Crystal	Space group	Method	Remark	Magnetic moment [μB/atom]
Na2Ba2Po2O	I4/mmm, tetragonal	r2SCAN+rVV10	-	0.00
Ga3Al7	I-4m2	DFT-r2SCAN	-	0.00
Ba2BeSi3	P-6m2, hexagonal	DFT-r2SCAN	-	0.00
BAsO3	P21	DFT-r2SCAN	-	0.00
Cs3NaTe2	Cmcm, orthorhombic	DFT-r2SCAN	-	0.00
Al(SCN)S	P2_1/m, monoclinic	DFT (LDA)	-	0.00
Zn2(NH2)F3	Pnma	r2SCAN+rVV10	-	0.00
AgTe2	C2/m	DFT-r2SCAN	-	0.00
CaI2	Pbcn	r2SCAN+rVV10	-	0.00
BaI3Br3	Fmm2, orthorhombic	r2SCAN+rVV10	-	0.00
KCuS	P4/nmm	r2SCAN+rVV10	-	0.00
Ba2O	Ibam, orthorhombic	DFT-HSE06	-	0.00
CaTl2Pb	P3_121, trigonal	DFT-r2SCAN	-	0.00
TlTaS2	P6_3/mmc, hexagonal	DFT-r2SCAN	-	0.00
alpha-Cs3Sb2Cl9	P-3m1	r2SCAN+rVV10	-	0.00
NaTmTl2	P4/mmm, tetragonal	DFT-r2SCAN	4f moments left out	0.00
CdIn3Sb4	P-43m, cubic	DFT-r2SCAN	-	0.00
Na3YF6	Fm-3m, cubic	r2SCAN+rVV10	-	0.00
La3AcTe2	I4mm	r2SCAN+rVV10	-	0.00
Bi2ScAlO6	R3	DFT-r2SCAN	-	0.00
Cs3Pt2Ge2Cl	Cmcm, orthorhombic	r2SCAN+rVV10	-	0.00
BaBiO2Cl	Cmcm	r2SCAN+rVV10	-	0.00
Li3InBr6	C2/m, monoclinic	r2SCAN+rVV10	-	0.00
LaCo2SiB	I4mm, tetragonal	DFT-r2SCAN	-	0.00